[r²SCAN] RbK4Pu3O12 (rubidium potassium plutonium oxide) (space group No. 229): nearest neighbours (Pu–O) = 1.82 Å, nearest neighbours (Rb–O) = 2.55 Å, nearest neighbours (K–O) = 3.09 Å
[r²SCAN] RaAg2O4 (radium silver oxide) (space group No. 88): electrons per atom (filled shells, Ag 4d) = 9.1, band centre from the valence band top (filled shells, Ag 4d) = -4.10 eV, electrons per atom (filled shells, O 2p) = 5.0, band centre from the valence band top (filled shells, O 2p) = -2.11 eV
[r²SCAN] intermetallic Cu4Au5Ga (space group No. 123): reflectance (450 nm) = 52 %, reflectance (550 nm) = 70 %, reflectance (633 nm) = 81 %, reflectance (650 nm) = 84 %
[r²SCAN] Nb3PTe3 (space group No. 176): electrons per atom (filled shells, Nb 4d) = 4.4, band centre from the Fermi level (filled shells, Nb 4d) = -2.73 eV, electrons per atom (filled shells, P 3p) = 3.6, band centre from the Fermi level (filled shells, P 3p) = -4.15 eV, electrons per atom (filled shells, Te 5s) = 1.7, band centre from the Fermi level (filled shells, Te 5s) = -11.91 eV